Calculated properties

crystal	symmetry	case	lab value	functional	remark	electron band mass [m_0]
MgCdZn2S4	P3m1	+1.5% uniaxial strain along [11-20], other dimensions held	-	PBE+D3(BJ)+U	-	0.20
rhombohedral CdMg4S5	R3m	-	-	mBJ	-	0.39
Pb2SnTiO6	Amm2	-	-	PW91	-	0.49
orthorhombic Zn3SO2	Cmc21	(001) in-plane biaxial strain of +0.5%	-	DFT (PBE)	-	0.15
rhombohedral CaAl2HfO6	R32	-	-	DFT (PBEsol)	-	0.72
monoclinic ScGa2Y3N6	C2/m	-	-	DFT (PBEsol)	doubtful	0.34
2H-molybdenum ditelluride	P63/mmc	ε = +3.6% along [1-100], all other strain components zero	-	DFT-LDA	doubtful	0.50
trigonal W2Mo2S3Se5	P3m1	(0001) in-plane biaxial strain of -3%	-	PBE+D3(BJ)	-	0.46
MgSiO3	Pbcn	-4.5% biaxial strain in the (010) plane	-	DFT-LDA	-	0.45
WMoS2Te2	-	2D sheet	-	r2SCAN meta-GGA	-	0.46
trigonal GeSi5	P3m1	-	-	GFN1-xTB (tight binding)	-	0.32
tetragonal LaPbAlTiO6	P42/mmc	(001) in-plane biaxial strain of -3%	-	DFT-LDA	doubtful	1.26
wurtzite boron phosphide	-	-	BP (zincblende, F-43m): electron mass 0.67 m_e (300 K)	WC	-	0.35
In2GaAlO6	Cm	+4.5% shear strain between [001] and [010]	-	DFT (PBEsol)	-	0.23
Sr2ScNbO6	P4/mmm	-	-	DFT (PBE)	doubtful	0.42
cubic Pb2HfTiO6	Fm-3m	under uniaxial strain of -1.2% in the [110] direction	-	DFT (PBEsol)	doubtful	0.76